DFT-r2SCAN gives Sc3AgGa2 (P-3m1) a Sc–Ga nearest-neighbor distance of 2.85 Å and a Sc–Ag nearest-neighbor distance of 2.88 Å. DFT-r2SCAN gives Cu7Al (Fm-3m) an average net Bader charge per Cu atom of -0.23 e and an average net Bader charge per Al atom of 1.61 e. r²SCAN+U predicts that NiCo2O4 (Imma) has an average volume per atom of 9.7 A^3/atom. DFT-r2SCAN gives Pd4AuBi (C2/m) a bare plasma frequency ωpl of 4.98 eV, an RMS Fermi velocity of 6.34 ×10⁵ m/s, a ρλ of 13.4 ×10⁻¹⁶ Ω m², a lowest Drude plasma frequency of 4.21 eV, a maximum plasma frequency of 5.68 eV and a product of bulk resistivity and mean free path (ρ0λ) along the optimal axis of 10.6 ×10⁻¹⁶ Ω m². r²SCAN+rVV10 shifted to the HSE06 gap gives C8H13N2O5P (Pc) an index of refraction at 17° to the a-axis for a wavelength of 589 nm of 1.61, a principal refractive index at 589 nm (axis inclined 41° to c) of 1.72 and a refractive index along the b axis at 589 nm of 1.73. DFT-r2SCAN predicts that ScTaNb2C4 (P2/m) has an average net Bader charge per Sc atom of 1.71 e, an average net Bader charge per Ta atom of 2.04 e, an average net Bader charge per Nb atom of 1.88 e and an average net Bader charge per C atom of -1.88 e. DFT-r2SCAN gives Sc2Ru5SnB2 (P4/mbm) a ratio of absorption cross-section to particle volume for a small sphere suspended in water at wavelengths of 400 to 700 nm of 11 μm²/μm³ and a ratio of absorption cross-section to particle volume for a small sphere suspended in water at wavelengths of 700 to 1350 nm of 7.8 μm²/μm³. DFT-r2SCAN predicts that YSc2Ag (P4mm) has an imaginary dielectric function ε2 (interband only) at 3 eV of 8.0 and an imaginary dielectric function ε2 (interband only) at 5 eV of 4.2. DFT-r2SCAN predicts that Mg2InGa (P4/mmm) has an optical reflectivity R at 450 nm of 81 %, an optical reflectivity R at 550 nm of 78 %, an optical reflectivity R at 633 nm of 70 % and an optical reflectivity R at 650 nm of 70 %. DFT-r2SCAN predicts that ScFeGa (Imma) has a resistivity × MFP, worst axis of 20.3 ×10⁻¹⁶ Ω m² and a spin polarization of the current of 59 %. GW (G0W0 from HSE06) gives cubic Mg2Sn a calculated direct gap Eg^dir of 2.11 eV, a Z_VBM of 0.77 and a quasiparticle weight at the conduction band minimum of 0.77. In the lab, it shows a smallest direct gap of 1.2 eV. DFT-r2SCAN gives LaYMg2Ni8 (R3m) an average net Bader charge per La atom of 1.12 e, an average net Bader charge per Y atom of 1.53 e, an average net Bader charge per Mg atom of 1.53 e and an average net Bader charge per Ni atom of -0.71 e. r²SCAN+rVV10 gives C13H10I2N2O (C2/c) an electron effective mass me* at 29° from the (001) normal of 1.2 mₑ, an effective electron mass in the b direction of 3.1 mₑ and an electron effective mass along an axis tilted 11 degrees from [10−1] of 3.9 mₑ. DFT-r2SCAN gives Ir2CuInB (P4/mmm) a calculated bandgap energy of 0.00 eV. DFT-r2SCAN gives MnUSe3 (Cmcm) a heat of formation of -1.31 eV per atom. DFT-r2SCAN predicts that TiTaNiAu (P4mm) has an average QTAIM atomic volume of Ti of 10.3 Å³, an average QTAIM atomic volume of Ta of 17.4 Å³, an average QTAIM atomic volume of Ni of 13.3 Å³ and an average QTAIM atomic volume of Au of 20.7 Å³.